In substituting for Sn (next to 3 Ge and 1 Si) in Sn2Ge5Si (P3m1) (1 in 8) was studied in DFT (PBE), where its calculated E_LUMO − E_HOMO equals 0.000 eV.